{"formula": "Si vacancy near the interface of HfO2/SiO2 on Si0.75Ge0.25(001) pseudomorphically strained to Si", "case": "3.1 Å into the Si0.75Ge0.25 from interface 1, its upper (001) face against SiO2", "xc": "HISS", "remark": "one site in one model; shallow levels aren't counted; the defect moves or rebonds away from this site; a nearby site is lower; a lower state of another sort isn't counted", "stable charge state at the VBM of Si0.75Ge0.25 [e]": 1, "equilibrium charge state with EF at the conduction band edge of Si0.75Ge0.25 [e]": -2}